Calculated properties

r2SCAN+SOC predicts that the (0001) surface of In2Te in P-3m1 (11.0 Å film) has a specific surface energy of 0.3 J/m2. r2SCAN meta-GGA gives the (110) cubic AlMgNiRu surface in #216 (film 4.2 angstroms in thickness) a specific surface energy of 1.8 J/m2. HSE06 hybrid DFT predicts that the (001) trirutile Cr₂O₆Te surface (film 9.1 angstroms in thickness) has a specific surface energy of 2.1 J/m2. TM predicts that the (100) surface of Zr2CSi in Pmn21 (6.4 Å film) (remark: doubtful: it includes the strain energy of another functional's geometry) has a specific surface energy of 2.0 J/m2. HSE06 hybrid DFT gives the (100) surface of In2AlN2As in Imm2 (3.7 Å film) (remark: doubtful: it includes the strain energy of another functional's geometry) a specific surface energy of 0.6 J/m2. r2SCAN meta-GGA predicts that the (010) surface of orthorhombic NiGe in Pnma (6.9 Å film) has a specific surface energy of 1.6 J/m2. PET-OMAD-S (machine-learned potential) gives the (10-10) hexagonal Ga₃RhY₂ surface in #194 (film 9.4 angstroms in thickness) a specific surface energy of 1.1 J/m2. vdW-DF-C09 gives the (11-20) surface of Ir2RhCo3 in P3m1 (7.9 Å film) (remark: doubtful: it includes the strain energy of another functional's geometry) a specific surface energy of 3.3 J/m2. BEEF-vdW predicts that the (11-20) surface of CoAg3Cu2 in P3m1 (4.1 Å film) (remark: doubtful: it includes the strain energy of another functional's geometry) has a specific surface energy of 1.0 J/m2. r2SCAN+D4 predicts that the (110) tetragonal BeCN₂ surface in #122 (film 13.6 angstroms in thickness) (remark: doubtful: it includes the strain energy of another functional's geometry) has a specific surface energy of 0.4 J/m2. r2SCAN+SOC predicts that the (11-20) surface of Ta4Al2CN in P-3m1 (6.0 Å film) (remark: doubtful: it includes the strain energy of another functional's geometry) has a specific surface energy of 2.7 J/m2. MACE-MPA-0 (machine-learned potential) predicts that the (100) monoclinic O₃SrTc surface in #12 (film 12.2 angstroms in thickness) has a specific surface energy of 0.6 J/m2. DFT (PBEsol) predicts that the (001) monoclinic NaO₂S surface in #13 (film 14.4 angstroms in thickness) has a specific surface energy of 0.5 J/m2. r2SCAN meta-GGA predicts that the (10-10) trigonal In₂OTi₆ surface in #164 (film 20.3 angstroms in thickness) has a specific surface energy of 1.7 J/m2. rMS-RPBEl gives the (010) surface of V3Al in Cmmm (8.5 Å film) (remark: doubtful: it includes the strain energy of another functional's geometry) a specific surface energy of 2.0 J/m2. r2SCAN meta-GGA gives the (110) orthorhombic K₃NbSe₂Te₂ surface in #42 (film 20.2 angstroms in thickness) a specific surface energy of 0.2 J/m2. r2SCAN meta-GGA predicts that the (110) tetragonal Hf₂IrMn surface in #123 (film 4.5 angstroms in thickness) has a specific surface energy of 1.8 J/m2. MEAM (force field) gives the (001) tetragonal NiPt surface in #141 (film 7.6 angstroms in thickness) a specific surface energy of 2.1 J/m2. optB88-vdW predicts that the (100) monoclinic CaI₄Tl₂ surface in #12 (film 6.5 angstroms in thickness) (remark: doubtful: it includes the strain energy of another functional's geometry) has a specific surface energy of 0.2 J/m2. r2SCAN meta-GGA gives the (110) tetragonal AuRuTi₂ surface in #123 (film 8.6 angstroms in thickness) a specific surface energy of 1.8 J/m2. EAM (force field) gives the (10-10) hexagonal Al₂Ti surface in #194 (film 4.4 angstroms in thickness) a specific surface energy of 1.1 J/m2. HSE06 hybrid DFT predicts that the (010) monoclinic In₃Pd₇ surface in #12 (film 8.2 angstroms in thickness) (remark: doubtful: it includes the strain energy of another functional's geometry) has a specific surface energy of 1.3 J/m2. HSE06 hybrid DFT gives the (100) orthorhombic CaN₂Ti surface in #59 (film 5.4 angstroms in thickness) a specific surface energy of 1.4 J/m2. HISS+SOC gives the (100) orthorhombic Au₃Zr surface in #59 (film 4.8 angstroms in thickness) (remark: doubtful: it includes the strain energy of another functional's geometry) a specific surface energy of 1.3 J/m2. HSE06 hybrid DFT gives the (11-20) hexagonal PdSrTe surface in #187 (film 9.2 angstroms in thickness) (remark: doubtful: it includes the strain energy of another functional's geometry) a specific surface energy of 0.6 J/m2. DFT (PBEsol) gives the (010) monoclinic Bi₆LaY₅ surface in #12 (film 20.0 angstroms in thickness) a specific surface energy of 1.1 J/m2. HSE06 hybrid DFT gives the (010) surface of In2AlSb3 in Cm (8.6 Å film) (remark: doubtful: it includes the strain energy of another functional's geometry) a specific surface energy of 0.4 J/m2. r2SCAN+SOC gives the (110) surface of V9Mo2 in C2/m (7.9 Å film) (remark: doubtful: it includes the strain energy of another functional's geometry) a specific surface energy of 3.0 J/m2. DFT-LDA predicts that the (101) surface of AuPb3 in I-42m (8.0 Å film) (remark: doubtful: it includes the strain energy of another functional's geometry) has a specific surface energy of 0.6 J/m2. DFT-LDA gives the (110) surface of SrZrPd2 in P4/mmm (4.8 Å film) (remark: doubtful: it includes the strain energy of another functional's geometry) a specific surface energy of 1.2 J/m2. DFT (PBEsol) predicts that the (110) surface of TiNb2Mo3 in P4/mmm (9.0 Å film) has a specific surface energy of 2.6 J/m2. MACE-MPA-0 (machine-learned potential) predicts that the (10-11) rhombohedral InOSc surface in #166 (film 5.9 angstroms in thickness) has a specific surface energy of 0.6 J/m2.